Formula	System	Method	Remark	Isotropic ¹¹B hyperfine coupling a [MHz]	Axial ¹¹B hyperfine coupling b (A∥ = a + 2b) [MHz]
hexagonal BN	(B(N) + V(N)) complex, at the measured lattice, charge 0, spin 1/2, about Cs symmetry, nucleus: B with 2 N at 1.39 to 1.40 Å, 2.71 Å from the atom with the most spin	HSE06	in a test radical the isotropic part was over 25% off the all-electron value	-7.24	0.61